Computed values

| Formula | Functional | Band offset VBM(KNbO<sub>3</sub>) − VBM(Ba<sub>0.5</sub>Sr<sub>0.5</sub>Hf<sub>0.75</sub>Ti<sub>0.25</sub>O<sub>3</sub>) [eV] | Theoretical E<sub>g</sub>(KNbO<sub>3</sub>) [eV] | Theoretical E<sub>g</sub>(Ba<sub>0.5</sub>Sr<sub>0.5</sub>Hf<sub>0.75</sub>Ti<sub>0.25</sub>O<sub>3</sub>) [eV] |
|---|---|---|---|---|
| KNbO<sub>3</sub>/Ba<sub>0.5</sub>Sr<sub>0.5</sub>Hf<sub>0.75</sub>Ti<sub>0.25</sub>O<sub>3</sub> heterostructure (substrate: Ba<sub>0.5</sub>Sr<sub>0.5</sub>Hf<sub>0.75</sub>Ti<sub>0.25</sub>O<sub>3</sub>(001)) | a dielectric-dependent hybrid + SOC | 0.532 | 2.717 | 4.596 |